Computed values

[LDA] AsS (space group C2/c), at 4.5 GPa: calculated band gap = 1.0 eV [observed: AsS (α-realgar, P21/c) at ambient pressure: band gap = 2.4 eV]
[GGA-PBEsol] GaAl4P4As (space group R3m), +3.6% shear strain between [0001] and [11-20]: calculated band gap = 1.1 eV
[vdW-DF-C09] Y₅Lu₃Sb₈ (space group R3̄m): calculated band gap = 0.0 eV
[HSE] SrCu (space group R3̄m), +1.5% biaxial strain in the (0001) plane: calculated band gap = 0.0 eV